DFT results

Q: What does HSE06 give for CuAgAl2S3Te (P1)?
A: The alloy formation enthalpy from the C2 parent compounds Cu2Al2S3Te and Ag2Al2S3Te is 10.50 meV per atom.